* Zr5WZn2 [I4/mmm]: r2SCAN meta-GGA calculated bandgap 0.00 eV
* RbLiTeBr4Cl2 [C2, No. 5], in the unit cell of CsLiTeBr4Cl2: DD-r2SCANH calculated bandgap 4.50 eV
* K2CdTiO4 [I-4, No. 82], sheared by +1.12% between the [001] and [110] axes: HSE06 hybrid DFT (remark: doubtful: it relaxed to a cell whose proportions differ from the given one's by over 8%) calculated bandgap 4.51 eV
* AlTaN2O [P4mm, No. 99], under an applied pressure of 10 GPa: HSE06 hybrid DFT calculated bandgap 2.20 eV
* HfZrSiP [P-6m2, No. 187]: TM calculated bandgap 0.00 eV
* Ga5N4P [I-4m2, No. 119], -0.5% equibiaxial strain in (001): DFT (PBEsol) calculated bandgap 0.00 eV
* baddeleyite-type titanium dioxide, +3% strain applied along the [010] axis: DFT (PBEsol) calculated bandgap 2.05 eV [lab value: unstrained TiO2 (anatase, I41/amd): band gap 3.29 eV]
* ZrPt3S4Se4 [P3m1, No. 156], under an applied pressure of 1 GPa: HSE06+D3(BJ) calculated bandgap 0.00 eV
* FrRb2VTe4 [I-42m], on the lattice of FrRb2TaTe4: HSE06 hybrid DFT calculated bandgap 1.58 eV
* NiTa2Cl12 [P-1]: PBEsol+DMFT calculated bandgap 2.60 eV
* NbSnSe4, sheet, under an in-plane biaxial strain of +2%: DFT (PBEsol) calculated bandgap 0.00 eV
* NbMn2Te6 [C2/m, No. 12], +1.6% equibiaxial strain in (010): HSEsol calculated bandgap 0.00 eV
* Pd3Ga [Pm-3m, No. 221]: LAK calculated bandgap 0.00 eV
* AgCu2Cl4 [P-42m, No. 111], under an applied pressure of 4 GPa: AM05 calculated bandgap 0.00 eV
* C8H8BrNS2 [P2_1, No. 4]: HSE06+D3(BJ) calculated bandgap 2.28 eV
* ordered Cd0.4Zn0.6S0.6Te0.4 [R3m, No. 160], in the unit cell of Mg2Zn3S3Te2: B3LYP calculated bandgap 1.65 eV
* fluorine [P2_1/c, No. 14]: evGW0@r2SCAN calculated bandgap 11.27 eV
* ordered WS1.5Te0.25Se0.25 [P1, No. 1]: DFT-LDA calculated bandgap 0.88 eV
* Sn2Pb3Si3 [Amm2]: DFT-LDA calculated bandgap 0.00 eV
* AuCuZn2 [Pmmn, No. 59], biaxially strained by -2.4% in the (001) plane, cell otherwise fixed: DFT (PBEsol) calculated bandgap 0.00 eV
* C40 TiSi2 [P6222], +1% biaxial strain in the (10-10) plane: HSE06 hybrid DFT calculated bandgap 0.00 eV [lab value: unstrained TiSi2 (ε): band gap 0 eV (metallic, no gap)]
* HfNi4S4 [I-42m]: HSE12 calculated bandgap 0.00 eV
* In8N3As4Sb [P3m1, No. 156]: r2SCAN meta-GGA calculated bandgap 0.00 eV
* PbCdTe2 [P4/mmm, No. 123]: HSE06 hybrid DFT calculated bandgap 0.00 eV